the gas-phase oxidative addition NiCl2 + N2H4 → Ni(NH2)2Cl2 by ωB97X-D3(BJ) -> Hirshfeld charge of Ni in the first reactant 0.41 e, N–N distance of the second reactant's reacting bond 1.42 angstrom, Mayer bond order for the N-N bond of the second reactant that undergoes reaction 1.08, second reactant's Hirshfeld charge on the reaction-site nitrogen atom -0.23 e